First-principles data

W2P3 (C2/m, #12) by r²SCAN => B0 151 GPa
half-Heusler ScPtSb (F-43m) by r²SCAN+rVV10 => magnetic moment per atom 0.00 Bohr magnetons per atom
Sc4Ti3O12 (P-1, #2) by DD-r²SCANH => DD-r2SCANH minimum direct gap minus fundamental gap 0.00 eV
Zr7N8 (P-1) by r²SCAN => G 154 GPa, tensile modulus 378 GPa
ScPdAg2 (I4/mmm, #139) by r²SCAN => magnetic moment per atom 0.00 Bohr magnetons per atom
CaPbAl4O8 (Imm2, #44) by r²SCAN => cell volume per atom 12.8 Å³ per atom
zincblende beryllium telluride, (110) facet by r²SCAN => ionization potential 5.49 eV
ScOsB2 (Pnma, #62), (100) facet by r²SCAN => surface energy per unit area 2.71 J/m2